Task: estimate the DFT-r2SCAN result for the (100) surface of SiGeC2 (P-4m2) (7.9 Å film, hydrogen-capped).
Answer: film thickness t between the outermost non-hydrogen atom centers 6.391 angstrom and minimum pair distance r_min (H atoms omitted) 1.871 angstrom

Task: estimate the DFT-PBE result for SnPtS(0 0 1) surface (P213) (9.2 Å thick film).
Answer: valence band maximum below the vacuum level 5.18 eV

Q: What does LAK give for Al6TaTi (P4/mmm)?
A: The N(E) within ~0.4 eV of EF is 0.280 states/eV per atom.

Task: estimate the SevenNet-0 (machine-learned potential) result for the (001) surface of α-CsReO4 (I41/amd) (7.3 Å film).
Answer: γ_surf 0.13 J/m^2